1. amorphous InGaZnO4 of low density (4.75 g/cm³), O atom (neighbours Ga at 1.87 Å (which has 5 O), Ga at 1.87 Å (4 O), Ga at 1.96 Å (5 O)), defect-free, quenched sample 7: r²SCAN ΔSCF (remark: not checked against measurements; a learned potential made the glass) core-level O 1s binding-energy shift (relative to its element's mean in the defect-free film) 0.52 eV
2. the second intermediate in the aqueous cleavage of the Si-N bond of Si(OH)3-N(SiH3)2 (a cluster model of silicon nitride) by water (helped by H2SO4), 3 further explicit waters, etchant at 1 mol/L, its parts already together, associative path; at this point: adduct: B3LYP-D4/C-PCM Si-N distance (bond to the leaving group) 2.063 Å
3. isolated Be⁰–Ir⁰ atom pair, most stable electronic state found, E = 0 for the dissociated atoms: scalar-relativistic PBE0 (remark: not checked against measurements) interaction energy (0.45 Å apart) 670.6 eV, interaction energy (0.5 Å apart) 488.6 eV, interaction energy (0.6 Å apart) 273.5 eV
4. NiCl₂ (101̄4), reaction Ni(N2H4)* + 2 Cl* → Ni vacancy + NiCl2(N2H4)(g) at a top Ni atom (originally bonded to 5 Cl), lateral cell area of 1.44 nm²: RPBE//r²SCAN+rVV10 (remark: not checked against measurements) desorption energy of the etch product 1.25 eV